Computed values

RPBE predicts that Mg in an interstitial position in cobalt disilicide (space group Fm-3m, No. 225) (remark: not checked against measurements) has a formation energy relative to that of Mg's most stable site (extreme Co-rich limit, where a native defect costs no energy) of 0.37 eV, a formation energy relative to that of Mg's most stable site (extreme Si-rich limit, where a native defect costs no energy) of 0.00 eV and a formation energy relative to that of Mg's most stable site (chemical potentials midway between their two extremes) of 0.14 eV.